Simulation summary

RaCd<sub>2</sub>Sb<sub>2</sub> (space group P-3m1) was studied in OFR2 (remark: doubtful: it includes the strain energy of another functional's geometry), where its E<sub>form</sub> equals -0.57 eV atom⁻¹.